First-principles data

Within DFT (PBEsol), tetragonal Ni$_{5}$CuGa$_{4}$ (#123) is found to have a mean distance to the nearest neighbour of 2.472 Å, a lattice constant a of 2.905 Å, a lattice constant c of 13.90 Å and a mean distance from the Ni site to its first shell of neighbours of 2.571 Å. orthorhombic CsMg$_{3}$CdSb$_{3}$ (#25) was studied in EV93 (remark: doubtful), where its mean electronic relative permittivity equals 8.983 and its long-wavelength refractive index (mean over directions) equals 2.997. monoclinic C$_{2}$H$_{8}$IN (#12) (at 1.5 GPa) was studied in rVV10, where its theoretical band gap equals 4.40 eV. Within DFT-LDA, orthorhombic V$_{2}$MoGe (#40) (on the lattice of V2MoSi) is found to have a density of states within about 0.2 eV of the Fermi level of 0.708 states/eV per atom.